Computed values

Crystal & Symmetry & experiment & Method & Result \\
\hline
AgNbO3 & R3c & AgNbO3 (perovskite type): density = 6.782 g/cm³ (X-ray cell volume) & r2SCAN+rVV10 & density 6.82 g/cm³; energy above competing phases -6 meV/atom; cohesive energy 5.82 eV/atom \\
Li15Cu8Si8 & R-3m, no. 166 & - & DFT-r2SCAN & density 3.68 g/cm³; energy above competing phases 0 meV/atom; cohesive energy 3.25 eV/atom; states at Fermi level 0.23 per eV per atom \\